{"formula": "GaTeCl", "sg": "Pnnm", "case": "sheet, 3 layers", "xc": "PBE+D3(BJ)", "mean electron mass [electron masses]": 0.32}
{"formula": "tetragonal ordered Sn0.5Si0.5O2", "sg": "I41md", "xc": "PBEsol", "mean electron mass [electron masses]": 0.28}